Simulation summary

According to r2SCAN, Pt$_{5}$GeAs in P4/mmm has a DOS(E$_{F}$) (with SOC) of 0.63 per eV per atom.
At the r2SCAN level, Nb$_{10}$Ge$_{7}$ in P$\bar{3}$1m shows an avg. Bader charge (Nb) of 0.83 e and an avg. Bader charge (Ge) of -1.19 e.
At the r2SCAN+rVV10 shifted to the HSE06 gap level, GeAsP in P1 shows a calculated absorption onset energy minus bandgap of 0.47 eV, a threshold energy for direct absorption of 10 per micrometer of 1.62 eV, a direct absorption coefficient at 589 nm of 20 per μm and a photovoltaic efficiency limit of a 0.5 μm film from direct optical transitions of 15.3 %.
According to r2SCAN, HfMo$_{2}$Al$_{2}$ in P4/mbm has an average interband ε₂ between 800 and 2500 nm of 16.